Task: estimate the rev-vdW-DF2 result for CHC(ads) on O-precovered Mo(110) with an O areal density of 14.3 × 10^14 cm⁻² (A = 1.12 nm²) (remark: this method missed its lab check on clean surfaces; the surface itself rearranges; the layer rearranges into a higher form than its reference, and a lower one may exist; the search may have missed a lower arrangement of the layer).
Answer: formation energy (against CH4(g) and H2(g)) 5.45 eV and change in adsorption energy from the clean surface (positive if weaker) 4.40 eV